r2SCAN meta-GGA predicts that Co2Pd (I4/mmm, no. 139) has an elastic constant (C11) of 363 GPa, an elastic constant (C12) of 90.3 GPa, an elastic constant (C13) of 147 GPa, an elastic constant (C33) of 226 GPa, an elastic constant (C44) of 120 GPa and an elastic constant (C66) of 53.7 GPa.
r2SCAN meta-GGA gives CaMnNb2N4 (Cmcm, no. 63) an elastic constant (C44) of 92.4 GPa, an elastic constant (C55) of 108 GPa and an elastic constant (C66) of 150 GPa.
r2SCAN meta-GGA predicts that YZr3Fe8 (R3m, no. 160) has an elastic constant (C11) of 232 GPa, an elastic constant (C12) of 75.5 GPa, an elastic constant (C13) of 68.8 GPa, an elastic constant (C33) of 237 GPa, an elastic constant (C44) of 71.3 GPa and an elastic constant (C14) of -9.3 GPa.
r2SCAN meta-GGA gives Y2AgAu4Ga3 (P-4m2, no. 115) an elastic constant (C11) of 104 GPa, an elastic constant (C12) of 103 GPa, an elastic constant (C13) of 100 GPa, an elastic constant (C33) of 146 GPa, an elastic constant (C44) of 14.1 GPa and an elastic constant (C66) of 28.9 GPa.